DFT results

DFT (PBEsol) run on rhombohedral Cd1 Cu3 O8 Si1 Sn1 in R3m, no. 160 finished: V/N = 11.2 Å³ per atom
RPBE run on trigonal lanthanum lutetium oxide (LaLuO3) in P3m1, no. 156 finished: V/N = 15.3 Å³ per atom
MACE-MPA-0 (machine-learned potential) run on rhombohedral ruthenium cobalt nickel silicide (RuCo2NiSi8) in R3m, no. 160 finished: V/N = 13.6 Å³ per atom
GFN1-xTB (tight binding) run on monoclinic ordered Al0.5Ga0.5As in Cm, no. 8 finished: V/N = 22.8 Å³ per atom